Calculated properties

gaseous TeH(hmds), name: (bis(trimethylsilyl)amido)hydridotellurium by ωB97M-V//ωB97X-D3(BJ) => Te 5p share of the orbital emptied by vertical ionization 92 %, root-mean-square radius of the orbital emptied by vertical ionization 1.8 Å